DFT results

crystal & space group & theory & remark & Ca3NBi–Mg3NBi mixing energy (Pm-3m endmembers as reference) [meV per atom] \\
\hline
Ca2MgNBi & P4/mmm, no. 123 & PET-OMAD-S (machine-learned potential) & doubtful: the cell and its end members may not have kept one structure & -5.033 \\